{"compound": "Hf4SSe7", "space_group": "P3m1", "system": "neutral Se vacancy (site 4 of 7), 36-atom cell", "method": "rev-vdW-DF2", "remark": "doubtful", "M_tot per cell [μB]": 0.023, "largest local magnetic moment (spin contribution) [μB]": 0.005}
{"compound": "MgCaF4", "space_group": "C2/c", "system": "neutral calcium-site vacancy, supercell size: 24 atoms", "method": "r²SCAN+D3(BJ)", "M_tot per cell [μB]": 0.000, "largest local magnetic moment (spin contribution) [μB]": 0.488}
{"compound": "W2Se3Te", "space_group": "P2/m", "system": "arsenic substituting for tellurium, site fraction 1/4", "method": "DFT (LDA)", "remark": "doubtful", "M_tot per cell [μB]": 0.001, "largest local magnetic moment (spin contribution) [μB]": 0.001}
{"compound": "AgYBaS2Se", "space_group": "Cmcm", "system": "arsenic substituting for selenium, site fraction 1/6", "method": "BLYP", "remark": "doubtful: the moment doesn't fit the electron count, so bands are partly filled on this k-mesh", "M_tot per cell [μB]": 0.690, "largest local magnetic moment (spin contribution) [μB]": 0.140}
{"compound": "Co2ZnO4", "space_group": "Fd-3m", "system": "neutral zinc-site vacancy, supercell size: 28 atoms", "method": "SCAN+rVV10", "M_tot per cell [μB]": 2, "largest local magnetic moment (spin contribution) [μB]": 0.211}
{"compound": "6R-TaS2", "space_group": "R3m", "system": "vanadium substituting for tantalum (site 2 of 2), site fraction 1/8", "method": "HSE12s", "remark": "doubtful: the run may have ended in a false, metastable or unconverged electronic or spin state", "M_tot per cell [μB]": 1.157}
{"compound": "PtNiSr3O6", "space_group": "R-3c", "system": "neutral platinum interstitial, supercell size: 44 atoms", "method": "r²SCAN+rVV10", "M_tot per cell [μB]": 8, "largest local magnetic moment (spin contribution) [μB]": 1.646}
{"compound": "AuMgF5", "space_group": "P-1", "system": "indium substituting for magnesium, site fraction 1/4", "method": "r²SCAN+rVV10", "M_tot per cell [μB]": 1, "largest local magnetic moment (spin contribution) [μB]": 0.587}